First-principles data

Within DFT (r2SCAN), K2Fe2PdO5 (space group Imma) is found to have a calculated density of 3.61 g/cm^3, an energy relative to competing phases of 56 meV per atom and an atomization energy per atom of 4.44 eV per atom. Bi4MnS7 (space group C2/m) was studied in DFT (r2SCAN), where its net spin moment equals 0.00 Bohr magnetons per atom. MnRuBr6 (space group P-31m) was studied in r2SCAN+U, where its calculated density equals 4.27 g/cm^3. Within hybrid DFT (HSE06), BaZnS2 (space group P3m1) is found to have a calculated smallest direct gap of 2.47 eV.